DFT results

Compound; Symmetry; Case; Method; Result
GeO4Ti; I4_1/a; (001) face, 5.1 Å film; PBEsol; calculated band gap 2.87 eV
vacancy-ordered double perovskite rubidium hexabromostannate; Fm-3m; (111) face, 19.1 Å film; revPBE+D3(BJ); ionization energy 6.30 eV